compound, space group, case, functional, remark, phonon thermal conductivity at 200 K [W/m·K], phonon thermal conductivity at 400 K [W/m·K], phonon thermal conductivity at 600 K [W/m·K]
β-gallia, "C2/m, #12", "bromine-for-oxygen substitution (Br_O), O site (CN = 3, two octahedral Ga neighbors), defect charge +1, defect density 1e20 cm^-3, carrier scattering of phonons excluded, mean over crystal directions", PBEsol (partly with r²SCAN force constants) + T-matrix and Boltzmann transport, the same calculation in r2SCAN missed its lab check on dopants that give free carriers; the defect's scattering is probably a little low, 20.9, 10.5, 7.10
α-gallium(III) nitride, -, "silicon-for-nitrogen substitution (Si_N), charge q = 0, spin moment 1 μB, n_def = 1×10²⁰ cm⁻³, orientationally averaged", HSE06 (partly with r²SCAN force constants) + T-matrix and Boltzmann transport, "the same calculation in r2SCAN missed its lab check; leaves out scattering by the defect's spin or reorientation; the change in the bonds probably reaches beyond the atoms calculated; from a small supercell, whose images affect the defect strongly", 96.1, 61.9, 47.8